formula	system	method	electronic density of states near the Fermi level (within about 0.2 eV) [states/eV per atom]
ZrPd₂Cu	film with its surfaces parallel to the (100) planes, thickness ≈ 8 Å, indexed as {110} in the underlying tetragonal cell, Au substituted for the outermost Cu	DFT-r2SCAN	0.814